Computed values

formula	symmetry	functional	result
Sr2Pd6CuGe	#12	r²SCAN	dNN(Pd–Ge) 2.44 angstrom; dNN(Pd–Cu) 2.53 angstrom; dNN(Sr–Pd) 3.15 angstrom
Bi2ZnVO6	#8	r²SCAN+U	dNN(V–O) 1.68 angstrom; dNN(Zn–O) 1.89 angstrom; dNN(Bi–O) 2.20 angstrom
Cd2Nb2O7	Ima2	r²SCAN	dNN(Nb–O) 1.89 angstrom; dNN(Cd–O) 2.25 angstrom
CaYIn6	P4/mmm	r²SCAN	dNN(Ca–In) 3.28 angstrom; first-neighbor distance r(In–In) 3.28 angstrom; dNN(Y–In) 3.28 angstrom
Ba2AmTiO6	#225	r²SCAN	dNN(Ti–O) 1.98 angstrom; dNN(Am–O) 2.21 angstrom; dNN(Ba–O) 2.96 angstrom
TlPdPuSe3	#63	r²SCAN+rVV10	dNN(Pd–Se) 2.51 angstrom; dNN(Pu–Se) 2.79 angstrom; dNN(Tl–Pd) 3.12 angstrom
TaFeSi	#62	r²SCAN	dNN(Fe–Si) 2.35 angstrom; dNN(Ta–Si) 2.59 angstrom
Au4SnGe	#2	r²SCAN	dNN(Au–Ge) 2.62 angstrom; dNN(Au–Sn) 2.81 angstrom
Ca4NiAg	C2/c	r²SCAN	dNN(Ca–Ni) 2.90 angstrom; dNN(Ca–Ag) 3.10 angstrom
Hg2TaF6	#65	r²SCAN+rVV10	dNN(Ta–F) 1.90 angstrom; first-neighbor distance r(Hg–Hg) 2.72 angstrom
LaCo2Ga2B	P4/mmm	r²SCAN	dNN(Co–B) 2.00 angstrom; dNN(Co–Ga) 2.45 angstrom; dNN(La–B) 2.82 angstrom
Ba4SrHf5O15	R-3m	r²SCAN	dNN(Hf–O) 2.08 angstrom; dNN(Sr–O) 2.91 angstrom; dNN(Ba–O) 2.93 angstrom
CsLi3Ca4Br12	#204	r²SCAN+rVV10	dNN(Li–Br) 2.67 angstrom; dNN(Ca–Br) 2.87 angstrom; dNN(Cs–Br) 3.84 angstrom
CsIn5Br6	#12	r²SCAN+rVV10	dNN(In–Br) 3.05 angstrom; dNN(Cs–Br) 3.44 angstrom
Ba2Zn2As2O	P63/mmc	r²SCAN	dNN(Zn–O) 2.07 angstrom; dNN(Ba–O) 2.54 angstrom; dNN(Zn–As) 2.61 angstrom; dNN(Ba–As) 3.34 angstrom
InUCl4	#15	r²SCAN+U	dNN(U–Cl) 2.73 angstrom; dNN(In–Cl) 2.93 angstrom
FeRhPtGa	I-4m2	r²SCAN	dNN(Fe–Pt) 2.65 angstrom; dNN(Fe–Rh) 2.65 angstrom; dNN(Rh–Ga) 2.65 angstrom
Li3Rh2Zn	#70	r²SCAN	first-neighbor distance r(Rh–Rh) 2.52 angstrom; first-neighbor distance r(Li–Li) 2.60 angstrom; dNN(Li–Rh) 2.60 angstrom; dNN(Li–Zn) 2.60 angstrom
TaNbZn2	#123	r²SCAN	dNN(Nb–Zn) 2.81 angstrom; dNN(Ta–Zn) 2.81 angstrom
NiPtGa2	C2/m	r²SCAN	dNN(Ni–Ga) 2.38 angstrom; dNN(Pt–Ga) 2.55 angstrom
BaAcInS4	P21/m	r²SCAN+rVV10	dNN(In–S) 2.42 angstrom; dNN(Ac–S) 3.02 angstrom; dNN(Ba–S) 3.08 angstrom
Ti3WC4	#166	r²SCAN	dNN(Ti–C) 2.15 angstrom; dNN(W–C) 2.17 angstrom
Rb2SnSb	#57	r²SCAN+rVV10	dNN(Sn–Sb) 2.95 angstrom; dNN(Rb–Sb) 3.64 angstrom
tetragonal AgI	#129	r²SCAN+rVV10	dNN(Ag–I) 2.89 angstrom
Ti2Pd2GaBi	I-42d	r²SCAN	dNN(Ti–Pd) 2.54 angstrom; dNN(Pd–Ga) 2.59 angstrom; dNN(Pd–Bi) 2.72 angstrom
Ca2Zn4Ge3Si	P-4m2	r²SCAN	dNN(Zn–Ge) 2.42 angstrom; dNN(Zn–Si) 2.54 angstrom; dNN(Ca–Ge) 3.21 angstrom
Pr3Co11B4	#191	r²SCAN	dNN(Co–B) 2.07 angstrom; first-neighbor distance r(Co–Co) 2.45 angstrom; dNN(Pr–Co) 2.92 angstrom
TlN2F	#8	r²SCAN+rVV10	first-neighbor distance r(N–N) 1.09 angstrom; dNN(Tl–F) 2.45 angstrom
Ba6AgSi2	#71	r²SCAN	first-neighbor distance r(Si–Si) 2.44 angstrom; dNN(Ba–Si) 3.30 angstrom; dNN(Ba–Ag) 3.39 angstrom
LiTlPb2Cl6	R3	r²SCAN+rVV10	dNN(Li–Cl) 2.60 angstrom; dNN(Pb–Cl) 2.84 angstrom; dNN(Tl–Cl) 3.05 angstrom
Co3Ga	#225	r²SCAN	first-neighbor distance r(Co–Co) 2.46 angstrom; dNN(Co–Ga) 2.46 angstrom
Zr2TiNi3PdAs4	#6	r²SCAN	dNN(Ni–As) 2.33 angstrom; dNN(Pd–As) 2.51 angstrom; dNN(Zr–As) 2.61 angstrom; dNN(Ti–As) 2.64 angstrom